DFT results

The reaction O-H* + HfCl4 → O-HfCl3* + HCl at a full inhibitor layer of (dimethylamino)trimethylsilane (bound by SiMe3(NMe2) + H* → SiC3H9* + C2H7N; 3.1 per nm²) on OH-covered m-HfO₂(1̄11) (terminal hydroxyls: 2.3 nm⁻², bridging hydroxyls: 2.3 nm⁻²) (supercell area of 1.31 nm²) was studied in r2SCAN+rVV10 (remark: an unconfirmed saddle), where its transition-state H–Cl distance (reacting atoms) equals 1.29 Å, its transition-state Hf–O distance (reacting atoms) equals 1.92 Å, its transition-state O–H distance (reacting atoms) equals 2.47 Å and its transition-state Hf–Cl distance (reacting atoms) equals 3.31 Å.

Within r2SCAN+rVV10, the reaction O-H* + MoO2Cl2 → O-MoO2Cl* + HCl at a full inhibitor layer of octylphosphonic acid (bound by OctPO3H2 + OH* → PC8H18O3* + H2O; 4.1 per nm²), less one molecule per cell, on amorphous SiO₂ with 4.1 OH/nm² (supercell area of 1.45 nm²) (remark: one patch of a glass that a learned potential made; the reference layer relaxed to a lower form; the slab has a lower form) is found to have a transition-state H–Cl distance (reacting atoms) of 1.52 Å, a transition-state Mo–O distance (reacting atoms) of 2.09 Å, a transition-state O–H distance (reacting atoms) of 1.24 Å and a transition-state Mo–Cl distance (reacting atoms) of 2.93 Å.

Within r2SCAN+rVV10, the reaction O-H* + MoCl5 → O-MoCl4* + HCl at a full inhibitor layer of phenylphosphonic acid (bound by PhPO3H2 + OH* → PC6H6O3* + H2O; 3.6 per nm²), less one molecule per cell, on amorphous Al2O3 with 7.2 OH per nm² (1.11 nm² cell) (remark: one patch of a glass that a learned potential made; the slab has a lower form) is found to have a transition-state H–Cl distance (reacting atoms) of 1.57 Å, a transition-state Mo–O distance (reacting atoms) of 2.19 Å, a transition-state O–H distance (reacting atoms) of 1.18 Å and a transition-state Mo–Cl distance (reacting atoms) of 2.83 Å.

Within r2SCAN+rVV10, the reaction O-H* + MoCl5 → O-MoCl4* + HCl at a full inhibitor layer of bis(dimethylamino)dimethylsilane (bound by SiMe2(NMe2)2 + H* → SiC4H12N* + C2H7N; 2.0 per nm²) on β-Si3N4(0001) with 6.0 OH and 6.0 NH per nm² (1.50 nm² cell) (remark: the slab has a lower form) is found to have a transition-state H–Cl distance (reacting atoms) of 1.36 Å, a transition-state Mo–O distance (reacting atoms) of 1.98 Å, a transition-state O–H distance (reacting atoms) of 1.59 Å and a transition-state Mo–Cl distance (reacting atoms) of 2.61 Å.

Within r2SCAN+rVV10, the reaction [C3H2N2]H* + HfCl4 → [C3H2N2]HfCl3* + HCl at a full inhibitor layer of imidazole (bound by imidazole → C3H3N2* + ½ H2; 6.1 per nm²), less one molecule per cell, on clean Cu(111) (supercell area of 1.48 nm²) is found to have a transition-state H–Cl distance (reacting atoms) of 1.38 Å, a transition-state Hf–N distance (reacting atoms) of 2.23 Å, a transition-state N–H distance (reacting atoms) of 1.71 Å and a transition-state Hf–Cl distance (reacting atoms) of 2.64 Å.

The reaction O-H* + HfCl4 → O-HfCl3* + HCl at a full inhibitor layer of bis(dimethylamino)dimethylsilane (bound by SiMe2(NMe2)2 + H* → SiC4H12N* + C2H7N; 2.0 per nm²), less one molecule per cell, on amorphous MoO₃, OH coverage 4.1 nm⁻² (native MoOx model) (supercell area of 1.46 nm²) was studied in r2SCAN+rVV10 (remark: an unconfirmed saddle; one patch of a glass that a learned potential made), where its transition-state H–Cl distance (reacting atoms) equals 1.47 Å, its transition-state Hf–O distance (reacting atoms) equals 2.23 Å, its transition-state O–H distance (reacting atoms) equals 1.32 Å and its transition-state Hf–Cl distance (reacting atoms) equals 2.79 Å.

The reaction O-H* + HfCl4 → O-HfCl3* + HCl at a full inhibitor layer of butanethiol (bound by BuSH + OH* → C4H9S* + H2O; 3.8 per nm²), less one molecule per cell, on disordered RuO2 layer on Ru(0001), with 3.8 OH per nm² (a model of ruthenium's native oxide) (1.57 nm² cell) was studied in r2SCAN+rVV10 (remark: its electronic state is in doubt; one patch of a glass that a learned potential made; the reference layer relaxed to a lower form), where its transition-state H–Cl distance (reacting atoms) equals 1.39 Å, its transition-state Hf–O distance (reacting atoms) equals 1.95 Å, its transition-state O–H distance (reacting atoms) equals 1.48 Å and its transition-state Hf–Cl distance (reacting atoms) equals 2.80 Å.

The reaction [C6H5O3P]H* + MoCl5 → [C6H5O3P]MoCl4* + HCl at a full inhibitor layer of phenylphosphonic acid (bound by PhPO3H2 → PC6H6O3* + ½ H2; 2.0 per nm²) on bare W(110) (1.48 nm² cell) was studied in r2SCAN+rVV10, where its transition-state H–Cl distance (reacting atoms) equals 1.47 Å, its transition-state Mo–O distance (reacting atoms) equals 2.22 Å, its transition-state O–H distance (reacting atoms) equals 1.32 Å and its transition-state Mo–Cl distance (reacting atoms) equals 2.57 Å.